First-principles data

crystal  space group  system  theory  remark  result
SrMgZn2Ge2  -  (11-20) film, about 9 Å thick (on the ordered crystal's own axes), with Ag for the outermost Zn  DFT (PBEsol)  -  mean nearest-neighbour distance 2.676 Å; z_max − z_min of the atomic positions 6.732 Å; minimum distance d_min from a substitution site to any atom in the rest of the slab 2.580 Å
NbTa2Hf9O3  P-3m1  -  OFR2  doubtful: it includes the strain energy of another functional's geometry  ΔH_mix relative to Hf3NbO (Pm-3m) and Hf3TaO (Pm-3m) -0.177 meV/atom
MoZrHfN3  P-6m2  neutral molybdenum monovacancy (V_Mo), 48-atom cell, from the pure elements  HSE06 hybrid DFT  doubtful: it includes the strain energy of another functional's geometry  E_f 0.3 eV
ordered TaW4.5Mo0.5  I4/mmm  neutral tantalum monovacancy (V_Ta), 24-atom cell  DFT-LDA  -  D(E) averaged from about 0.4 eV below to about 0.4 eV above EF 0.569 states/eV per atom
BaMgPtGe2  I-4m2  (100) surface, 8.8 Å film  HSE03  -  workfunction 3.3 eV
Pb2RuBiO6  P21/c  (001) surface, 12.5 Å film  DFT-LDA  not the ground state  total magnetic moment per atom 0.2 μ_B/atom
Sr2CaMoN4  Pmn21  neutral Ca-on-Sr antisite, 32-atom cell  DD-PBE0  -  calculated width of the largest electronic gap close to EF 3.603 eV; calculated E_LUMO − E_HOMO 3.603 eV
Zn2SiO4 (zinc orthosilicate)  I-42m  (100) face, 4.7 Å film  r2SCAN meta-GGA  -  electron affinity 4.7 eV
NiGeP3  Cc  neutral interstitial boron atom (B_i), 30-atom cell, from the pure elements  r²SCAN+rVV10  -  E_f 2.2 eV
Ga2Al3Zn3  R-3m  -  r2SCAN meta-GGA  doubtful: the cell and its end members may not have kept one structure  ΔH_mix relative to Zn3Ga5 (R-3m) and Zn3Al5 (R-3m) 6.792 meV/atom
(010) Co5Cr surface  Amm2  4.9 Å film  r2SCAN meta-GGA  doubtful: it includes the strain energy of another functional's geometry  γ_surf 2.6 J/m^2
TaHf2Te6  C2/m  -  r²SCAN+D3(BJ)  -  unit-cell parameter a 17.84 Å; lattice parameter b 3.858 Å; unit-cell edge length c 8.295 Å; density 8.006 g/cm^3; mean nearest-neighbour distance 2.836 Å; lattice parameter β (conventional cell) 108.7 deg
Al5Pd6  C2/m  substitutional cadmium impurity at the palladium site (Cd_Pd) (13-fold site), 1 in 18  r2SCAN meta-GGA  doubtful: a label or description may not fit the structure that was computed  D(E) averaged from about 0.4 eV below to about 0.4 eV above EF 0.365 states/eV per atom
(001) Zn8Pt2Mn surface  Immm  10.5 Å film  SOGGA  not the ground state  D(E) averaged from about 0.2 eV below to about 0.2 eV above EF 0.448 states/eV per atom; highest spin magnetic moment among all atomic sites 3.219 Bohr magnetons
Fe2HfBa3O9  P-3m1  neutral iron monovacancy (V_Fe), 30-atom cell  optPBE-vdW  -  M_tot per cell 9.999 Bohr magnetons; highest spin magnetic moment among all atomic sites 2.283 Bohr magnetons
Ti2Si  P-62m  -  r2SCAN meta-GGA  -  unit-cell parameter a 6.860 Å; unit-cell edge length c 3.459 Å; density 4.376 g/cm^3; mean nearest-neighbour distance 2.579 Å; min. internuclear distance 2.477 Å
GeSeTe  I212121  -  HSEsol  -  median optical transition energy 4.214 eV
ZrHfC  P3m1  neutral zirconium monovacancy (V_Zr), 27-atom cell  mBEEF  -  D(E) averaged from about 0.4 eV below to about 0.4 eV above EF 0.700 states/eV per atom
6H-lead diiodide  -  freestanding sheet, 3 layers  DFT-LDA  -  ionisation energy 6.5 eV
InAl7P4As4  Pm  neutral As-on-P antisite (site 4 of 4), 32-atom cell  DFT-LDA  -  calculated width of the largest electronic gap close to EF 1.511 eV; calculated E_LUMO − E_HOMO 1.511 eV
BiGa4Au3Sr2  C222  -  r2SCAN meta-GGA  -  D(E) averaged from about 0.4 eV below to about 0.4 eV above EF 0.356 states/eV per atom
LuMoO4Cl  P-1  -  r²SCAN+SOC  -  volume per atom 17 Å^3/atom
TaTiCN  R3m  neutral interstitial boron atom (B_i), 28-atom cell, from the pure elements  r2SCAN meta-GGA  -  E_f 3.8 eV
EuAuAs  P63/mmc  (11-20) surface, 6.6 Å film  DFT (PBEsol)  -  mean nearest-neighbour distance 2.715 Å; slab thickness between the outermost nuclei 4.785 Å; min. internuclear distance 2.527 Å
CdSnS2  P63mc  (11-20) surface, 6.0 Å film  r2SCAN meta-GGA  -  ionisation energy 5.3 eV
GaIn3Zn4Zr8  Immm  -  MACE-MPA-0 (machine-learned potential)  doubtful  ΔH_mix relative to Zr2ZnIn (I4/mmm) and Zr2ZnGa (I4/mmm) 2.231 meV/atom
WTa3C3  R3m  neutral interstitial oxygen atom (O_i), 28-atom cell  AM05  -  D(E) averaged from about 0.4 eV below to about 0.4 eV above EF 0.375 states/eV per atom
V2PdS2Se4  C2/m  freestanding sheet, 1 layer  rVV10  -  workfunction 5.5 eV
TiSe2 (titanium(IV) selenide)  P6_3/mmc  freestanding sheet, 3 layers  rev-vdW-DF2  -  D(E) averaged from about 0.2 eV below to about 0.2 eV above EF 0.396 states/eV per atom
Sr2CuO2At  R-3m  Co substituting for Cu, 1 in 4  r2SCAN meta-GGA  -  M_tot per cell 2 Bohr magnetons; highest spin magnetic moment among all atomic sites 1.800 Bohr magnetons
(10-10) In3Se surface  R-3m  6.8 Å film  DFT-LDA  -  workfunction 4.2 eV
Na4H4Cl5F3  Cm  -  r2SCAN meta-GGA  -  average electron effective mass 0.49 m_0